Formula  Symmetry  Functional  Remark  Total magnetic moment per atom [μ_B/atom]
Mg2Mn3Ga  R-3m  r²SCAN  -  0.00
NaWSi₂  I4/mmm, #139  r²SCAN  -  0.00
InNbWN₄  Imm2, #44  r²SCAN  -  0.00
InCr₂BS₆  C2/m, #12  r²SCAN+rVV10  -  0.00
chalcopyrite zinc tin phosphide  I4̄2d, #122  r²SCAN  -  0.00
ordered TiGe₀.₅Si₀.₅  Amm2, #38  r²SCAN  -  0.00
calcium metaplumbate  R3c, #161  r²SCAN+rVV10  -  0.00
Mg₄Si  P4/mmm, #123  r²SCAN  -  0.00
ZnTa2O5  Cmcm  r²SCAN  -  0.00
Ca₄Y₄Mn₂Fe₃Zr₃O₂₄  Cc, #9  r²SCAN  -  0.00
GaZr3N5  P2/m  r²SCAN  -  0.00
GaSnTaS₅  P1, #1  r²SCAN+rVV10  -  0.00
HfMo₂O₅  P1̄, #2  r²SCAN+rVV10  -  0.00
In2GeSe2  R3m  r²SCAN  -  0.00
HfVO3  R-3  r²SCAN+U  -  0.00
BaMn₃Se₄  Cm, #8  r²SCAN  -  0.00
Mn₃CuPo₄  P4̄2m, #111  r²SCAN  the magnetic order is undecided  0.50
SrLaIn₄  P6̄m2, #187  r²SCAN  -  0.00
Si₂CO₂  I4₁/amd, #141  r²SCAN+rVV10  -  0.00
ordered Sr₀.₅Ca₀.₅S  R3̄m, #166  r²SCAN  -  0.00
YIn₃O₆  Pcca, #54  r²SCAN  -  0.00
Cu₂GaS₃  Cc, #9  r²SCAN  -  0.00
VWSn₂  P2/c, #13  r²SCAN  -  0.00
CoSn2O6  P-1  r²SCAN+U+rVV10  -  0.00
BaCaSi  P-62m  r²SCAN+rVV10  -  0.00
Sn₃Sb₂  R3̄m, #166  r²SCAN+rVV10  -  0.00
Zn₂WO₅  I4₁/amd, #141  r²SCAN  -  0.00
SrY₂Se₄  P2/c, #13  r²SCAN  -  0.00
NaAgF₂  P6₃/mmc, #194  r²SCAN  -  0.00
Nb5Ga3  I4/mcm  PBEsol  -  0.00
CoPd3Ge4  Pm  r²SCAN  -  0.00
Na2AgSiO4  P4/nmm  r²SCAN  -  0.00